crystal	space group	case	method	molecular-field Néel point (HSE06 fit to ordered spin states) [K]	θ$_{CW}$ (HSE06, fit to magnetic configurations) [K]	spin-wave bandwidth (HSE06, total-energy mapping) [meV]	magnon velocity from HSE06 energy mapping [km/s]
Ge$_{2}$V$_{2}$O$_{7}$	C2/c	transition: Néel	HSE06 fit to orders	59	-53	16	5.8